Computed values

HfSn₃S₆Se₂ (P3m1), -3% (10-10) biaxial strain by HSE03 => calculated VBM–CBM gap 0.7 eV
K2SnSeTe (P21/m) by optB88-vdW => calculated VBM–CBM gap 0.9 eV
CuHgScTe₃ (copper mercury scandium telluride) (Cm) by HSE06 => calculated VBM–CBM gap 1.6 eV
Hg₃Zn₅S₆Te₂ (P3m1), ε_[0001] = -1%, uniaxial by revPBE0 => calculated VBM–CBM gap 1.4 eV
intermetallic Mg₃NbIr₄ (I4₁/amd) by HISS => calculated VBM–CBM gap 0.0 eV
intermetallic Pd₄Cu₅ (C2/m), lattice parameters set to Pd₄Ag₅ values by r2SCAN => calculated VBM–CBM gap 0.0 eV
SrMgSn2O6 (R3), on the lattice of MgCdSn2O6 by MS1 => calculated VBM–CBM gap 3.0 eV
intermetallic MnPtGa₂ (P4/mmm) by WC (remark: not the ground state) => calculated VBM–CBM gap 0.0 eV
intermetallic K₂Ga₃ (I4/mmm) by GW (G₀W₀@PBE) => calculated VBM–CBM gap 0.8 eV
ilmenite CdSnO3 (R-3), -1.2% uniaxial strain along [1-100] by r²SCAN+D3(BJ)-ATM => calculated VBM–CBM gap 1.9 eV; vs experiment: unstrained CdSnO3 (ilmenite, R-3): band gap 3.07 eV
C10H8N2S (P-1), at 3 GPa by HISS => calculated VBM–CBM gap 4.1 eV
intermetallic Fe₂Pd (P-3m1), lattice parameters set to Fe₂Ni values by PBEsol => calculated VBM–CBM gap 0.0 eV
intermetallic SrLaSn₄ (P2/m) by BEEF-vdW (remark: doubtful: it relaxed to a cell whose proportions differ from the given one's by over 8%) => calculated VBM–CBM gap 0.0 eV
Ca₂LaNbO₆ (calcium lanthanum niobium oxide) (C2/m) by HSE06 => calculated VBM–CBM gap 4.5 eV
Bi₂CN₂O₂ (P-3m1) by PBEsol+SOC => calculated VBM–CBM gap 1.6 eV
La2Ru2CPb2 (C2/m), at 2 GPa by r²SCAN+rVV10 => calculated VBM–CBM gap 0.0 eV